According to r²SCAN+rVV10, an Ag dopant on a Si site in B2 ruthenium monosilicide (substitution level 1/16) has a N(E) within ~0.4 eV of E$_{F}$ of 0.208 states/eV per atom.

According to GGA-PBEsol, a Bi dopant on a Sb site (5-fold site) in Ba$_{2}$ScPd$_{4}$Sb$_{3}$ [P$\bar{4}$m2] (doped with 16.7% bismuth) has a N(E) within ~0.4 eV of E$_{F}$ of 0.563 states/eV per atom.

According to HISS, a neutral S-on-Au antisite in V4AuC2S [P-6m2] (32-atom cell) has a N(E) within ~0.4 eV of E$_{F}$ of 0.413 states/eV per atom.

According to r²SCAN, MoCrC$_{2}$ [P$\bar{3}$m1] has a N(E) within ~0.4 eV of E$_{F}$ of 0.484 states/eV per atom.

At the BEEF-vdW level, a Ru dopant on a Co site (next to 8 Co) in Fe$_{3}$Co$_{5}$ [R$\bar{3}$m] (substitution level 1/20) shows a N(E) within ~0.4 eV of E$_{F}$ of 0.981 states/eV per atom, a spin polarisation near the Fermi level of -70.03 %, a M$_{tot}$ per cell of 67.24 μ_B and a max. atomic spin moment m$_{s}$ of 2.770 μ_B.

At the HSE level, a neutral vacant Mg site in Mg$_{3}$RuRh$_{2}$Sn$_{3}$ [P$\bar{6}$2m] (cell size N$_{atoms}$ = 27) shows a N(E) within ~0.4 eV of E$_{F}$ of 0.397 states/eV per atom.

According to GGA-PBEsol, a neutral vacant N site (next to 3 Ti, 2 V and 1 Zr) in ZrTi$_{4}$VN$_{6}$ [P1] (cell size N$_{atoms}$ = 36) has a N(E) within ~0.4 eV of E$_{F}$ of 0.450 states/eV per atom.

According to rev-vdW-DF2, a neutral Bi vacancy (site 1 of 2) in NaRuBi2O6 [R3] (30-atom cell) has a N(E) within ~0.4 eV of E$_{F}$ of 0.495 states/eV per atom.

According to r²SCAN+SOC, beta-molybdenum diboride has a N(E) within ~0.4 eV of E$_{F}$ of 0.281 states/eV per atom.

At the LDA level, a neutral Mg-on-Cd antisite in MgCdTe2 [C2/m] (48-atom cell) (remark: doubtful: the average over energy may be far from the value at the Fermi level itself, and can even change the other way) shows a N(E) within ~0.4 eV of E$_{F}$ of 0.338 states/eV per atom.

At the GFN1-xTB (tight binding) level, an Ag dopant on a Zr site in zirconium monosulfide (ZrS) [P4/nmm] (substitution level 1/16) shows a N(E) within ~0.4 eV of E$_{F}$ of 2.314 states/eV per atom.

At the GGA-PBEsol level, a Rh dopant on a Co site in TiCo [Pm$\bar{3}$m] (substitution level 1/16) shows a N(E) within ~0.4 eV of E$_{F}$ of 1.129 states/eV per atom, a spin polarisation near the Fermi level of 12.12 %, a M$_{tot}$ per cell of 11.41 μ_B and a max. atomic spin moment m$_{s}$ of 0.841 μ_B.